Calculated properties

According to GFN1-xTB (tight binding), ordered In<sub>0.25</sub>Ga<sub>0.75</sub>P<sub>0.75</sub>As<sub>0.25</sub> (P3m1) has a volume per atom of 23 Å³ per atom.
According to DFT (PBE), HfPd<sub>5</sub> (F-43m) has a volume per atom of 17 Å³ per atom.